First-principles data

| crystal | space group | system | method | remark | result |
|---|---|---|---|---|---|
| bilayer of α-In2Se3-type Al2Se3 (fourfold side down) on α-In2Se3-type Al2Se3 (fourfold side up) sliding from AcBbA BaAcB to AcBbA CbBaC stacking | - | stacking written from the bottom layer up, anion sites capitalized | DFT-LDA | not checked against measurements; the LDA lacks long-range dispersion | interlayer binding energy (in AcBbA CbBaC stacking) 8.27 meV/Å² |
| amorphous In-Ga-Zn-O (In:Ga:Zn = 2:1:2) | - | O atom (bonded to 3 In and 1 Zn; 3.07 Å from the defect) at an O vacancy (charge +2; the missing O was bonded to 2 In and 1 Zn; nearest metals In at 2.2 Å, In at 2.3 Å, Zn at 2.5 Å, Zn at 2.9 Å and Ga at 3.5 Å) | LAK on r2SCAN geometries | such values missed their lab check; a learned potential made the glass | nuclear quadrupole coupling constant C_Q of ¹⁷O -1.14 MHz |
| a (101) superlattice of rutile TiO2 and GeO2 | - | 3 and 1 cation planes in turn, stress-free, space group P21/c, the ideal rutile cell's axes, single domain at 0 K and fixed strain | r2SCAN+rVV10 with PBEsol's Born charges and ε∞ | this method missed its lab check; undoped rutile TiO2 comes out much too soft | directionally averaged static relative permittivity ε_r 82.8; static ε_r normal to the layers 52.2; static dielectric constant ε_0 in the a direction 91.7; static relative permittivity along the b axis 84.2; c-axis static κ 72.5 |
| decomposition of C2H2* into CHC* and H* over the Mo/Si-terminated (110) facet of MoSi2 in its tetragonal phase | - | - | harmonic transition-state theory on optB88-vdW//rev-vdW-DF2 | the same calculation in rev-vdW-DF2 missed its lab check on barriers | log10 of the forward rate constant in s⁻¹ at 200 °C -4.9; log10 of the forward rate constant in s⁻¹ at 300 °C -1.6; log10 of the forward rate constant in s⁻¹ at 400 °C 0.7; base-10 logarithm of the per-site reverse rate constant in s⁻¹ at 300 °C and unit coverages 5.7; log10 of the reactive sticking probability at 300 °C 0.0 |
| Pca2₁ HfO2 with 6.25% Ba on cation sites, compensated by vacancies on 3.12% of O sites | - | film orientation (001), -2% biaxial strain, single quasi-random Hf30Ba2O62 supercell, lowest unconstrained path located for switching 32 formula units | DFT-LDA | not checked against measurements; the path passes a structure below both polar states | energy barrier for polarization reversal 13.9 meV per formula unit |
| Si0.5Ge0.5 (001) 2x1, clean, fully strained to Si, in-plane strain −2.0% | - | reaction SiH3CH3(g) → SiH2CH3* + H* (dissociative adsorption; SiH2CH3 goes to the Ge atom and H to the Si atom) at the two atoms of one dimer (bare Si and bare Ge), in-plane supercell area 2.36 nm² | HSE06-D3(BJ)//r2SCAN+rVV10 | r2SCAN+rVV10 missed its lab check on barriers; one random arrangement of the alloy | activation energy from the adsorbed state 0.51 eV; saddle-point energy relative to the separated reactants -0.28 eV; reverse activation barrier E_a(rev) 1.74 eV; maximum uphill energy along the reaction pathway, from any state to any later one 0.51 eV |
| Si(100)-(2×1), with one Cl on each dimer atom | - | recoil ejection of Si from the surface, kick along the outward normal to the Si atom, which has 4 Si-Si bonds to the surface and lies 3.15 Å below the highest atom, 1.18 nm² cell at 0 K, one trajectory after a recoil of 13.44 eV | r2SCAN molecular dynamics | - | local magnetic moment in the atomic spheres of the Si at 59.55 fs 0.00 μ_B; local magnetic moment in the atomic spheres of the Si at 75.25 fs 0.29 μ_B; local magnetic moment in the atomic spheres of the Si at 93.17 fs 0.32 μ_B; local magnetic moment in the atomic spheres of the Si at 114.98 fs 0.48 μ_B; local magnetic moment in the atomic spheres of the Si at 142.18 fs 0.54 μ_B; local magnetic moment in the atomic spheres of the Si at 170.3 fs 0.52 μ_B |
| ordered Hf0.5Zr0.5O2 | Pc | complex formed by an yttrium substitutional on zirconium and a tantalum substitutional on hafnium, polar orthorhombic phase, Hf and Zr in alternate (001) planes, charge +1, spin 1/2, about C1 symmetry, nucleus: Zr with 7 O at 1.98 to 2.32 Å, 3.1 Å from the atom with the most spin | r2SCAN on HSE06 geometries | a lower, rearranged state exists; the isotropic part lacks core polarization; in a test radical the isotropic part was over 25% off the all-electron value | anisotropic component (A∥ − A_iso)/2 of the ⁹¹Zr hyperfine tensor -0.42 MHz |